Simulation summary

VNa₃O₃S (R3c, #161), nitrogen substituting for sulfur (N_S), 1 of 4 replaced by DFT (PBEsol) (remark: doubtful: two programs disagree under PBEsol) -> substitution energy E_sub 3.60 eV
RuTiSi (Pnma, #62), hafnium substituting for titanium (HfTi), 1 of 8 replaced by r2SCAN meta-GGA -> substitution energy E_sub -0.19 eV
ZnCd₃S₃Se (Amm2, #38), gold substituting for cadmium (AuCd) (next to 2 S and 2 Se), 1 of 12 replaced by r2SCAN+D4 (remark: doubtful: it includes the strain energy of another functional's geometry) -> substitution energy E_sub 2.25 eV
Mg8SiGe3 (Pm-3m), Sb substituting for Ge, 1 in 6 by PET-OMat-S+D3(BJ) (machine-learned potential) -> substitution energy E_sub 0.24 eV
Ga₂In₃Sc₃N₈ (C2/m, #12), sulfur substituting for nitrogen (SN) (site 5 of 5), 1 of 24 replaced by HSE06 hybrid DFT (remark: doubtful: it includes the strain energy of another functional's geometry) -> substitution energy E_sub 1.60 eV
orthorhombic TiCaO₃, strontium substituting for calcium (SrCa), 1 of 8 replaced by PET-OMat-S (machine-learned potential) -> substitution energy E_sub 0.22 eV
SnPb₄S₅ (C2/m, #12), phosphorus substituting for sulfur (PS) (next to 5 Pb and 1 Sn), 1 of 15 replaced by r2SCAN+rVV10 (remark: doubtful: it includes the strain energy of another functional's geometry) -> substitution energy E_sub 1.40 eV
VTi₂ZrN₄ (R3̄m, #166), carbon substituting for nitrogen (C_N) (next to 3 Ti and 3 Zr), 1 of 16 replaced by HSE06 hybrid DFT -> substitution energy E_sub 1.19 eV
NbAs₂ (C2/m, #12), vanadium substituting for niobium, 1 of 16 replaced by DFT (PBEsol) -> substitution energy E_sub 0.56 eV
PtSrAs (I4₁md, #109), potassium substituting for strontium (KSr), 1 of 10 replaced by DFT (PBEsol) -> substitution energy E_sub 2.12 eV
ZnIrMg₆ (I4/mmm, #139), tin substituting for zinc (SnZn), 1 of 9 replaced by r2SCAN+rVV10+SOC (remark: doubtful: it includes the strain energy of another functional's geometry) -> substitution energy E_sub 0.54 eV
InRu₂Y₃ (P4/mmm, #123), zinc substituting for indium (ZnIn), 1 of 4 replaced by r2SCAN meta-GGA -> substitution energy E_sub 0.60 eV
PdAl (P213), Fe substituting for Al, 1 in 16 by r2SCAN+rVV10 -> substitution energy E_sub 2.00 eV
Zn₂Cd₄Se₅Te (P3m1, #156), phosphorus substituting for selenium (PSe) (site 2 of 5), 1 of 15 replaced by vdW-DF-C09 (remark: doubtful: it includes the strain energy of another functional's geometry) -> substitution energy E_sub 1.55 eV
Al₂CuO₄ spinel, beryllium substituting for copper (BeCu), 1 of 4 replaced by r2SCAN meta-GGA -> substitution energy E_sub -4.50 eV
scheelite-type YVO4 (I41/a), Pb substituting for Y, 1 in 8 by DFT (PBEsol) -> substitution energy E_sub 7.84 eV
tetragonal Pt₂Si, tin substituting for platinum (SnPt), 1 of 16 replaced by rev-vdW-DF2 (remark: doubtful: it includes the strain energy of another functional's geometry) -> substitution energy E_sub 2.93 eV
PtSTe (Pm, #6), selenium substituting for sulfur (SeS) (site 3 of 4), 1 of 16 replaced by rMS-RPBEl (remark: doubtful: it includes the strain energy of another functional's geometry) -> substitution energy E_sub -0.18 eV
V₂Mg₃O₈ (Cmce, #64), titanium substituting for vanadium (Ti_V), 1 of 4 replaced by r2SCAN meta-GGA -> substitution energy E_sub 1.01 eV
A15 SnNb₃, nickel substituting for tin (NiSn), 1 of 8 replaced by r2SCAN+rVV10 -> substitution energy E_sub 1.45 eV
Sn₃TiS₇Te (P3m1, #156), selenium substituting for sulfur (SeS) (site 2 of 7), 1 of 21 replaced by DFT (PBEsol) (remark: doubtful: it includes the strain energy of another functional's geometry) -> substitution energy E_sub 0.22 eV
laitakarite (Bi₄Se₃) (R3̄m, #166), silicon substituting for bismuth (SiBi) (3-fold site), 1 of 16 replaced by HSE06 hybrid DFT (remark: doubtful: it includes the strain energy of another functional's geometry) -> substitution energy E_sub 1.37 eV
Zn₃Mg₅ (C2/m, #12), gold substituting for zinc (AuZn) (next to 8 Mg and 4 Zn), 1 of 12 replaced by r2SCAN meta-GGA -> substitution energy E_sub -1.28 eV
MoTaS₂Se₂ (P3m1, #156), phosphorus substituting for selenium (PSe) (site 1 of 4), 1 of 12 replaced by vdW-DF-cx (remark: doubtful: it includes the strain energy of another functional's geometry) -> substitution energy E_sub 1.32 eV
PtTa2S6 (C2/m), Se substituting for S (site 2 of 3), 1 in 18 by vdW-DF-cx (remark: doubtful: it includes the strain energy of another functional's geometry) -> substitution energy E_sub 0.72 eV
SnMgCs₂Te₄ (I4̄2m, #121), barium substituting for cesium (BaCs), 1 of 8 replaced by DFT-LDA (remark: doubtful: it includes the strain energy of another functional's geometry) -> substitution energy E_sub -0.91 eV
orthorhombic ZnSiN2 (Pna21), V substituting for Si, 1 in 8 by BEEF-vdW (remark: doubtful: it includes the strain energy of another functional's geometry) -> substitution energy E_sub 1.73 eV
Ga₃InAg₄La₂ (P4̄m2, #115), tin substituting for indium (SnIn), 1 of 4 replaced by r2SCAN+SOC (remark: doubtful: it includes the strain energy of another functional's geometry) -> substitution energy E_sub -0.14 eV
MgHg2Zn3Te6 (P3m1), Cd substituting for Hg (site 2 of 2), 1 in 8 by PBEsol+D3 (remark: doubtful: it includes the strain energy of another functional's geometry) -> substitution energy E_sub -0.37 eV
Pt₃VTe₈ (P3̄m1, #164), hafnium substituting for platinum (Hf_Pt) (site 2 of 2), 1 of 9 replaced by PET-OMat-S (machine-learned potential) (remark: doubtful: it includes the strain energy of another functional's geometry) -> substitution energy E_sub -0.07 eV
Ni5GaSe8 (I-4m2), P substituting for Se (next to 1 Ga and 3 Ni), 1 in 16 by PET-OMAD-S (machine-learned potential) -> substitution energy E_sub 0.17 eV
CoCrGe (P6₃/mmc, #194), aluminum substituting for germanium (AlGe), 1 of 12 replaced by SevenNet-l3i5 (machine-learned potential) -> substitution energy E_sub -0.30 eV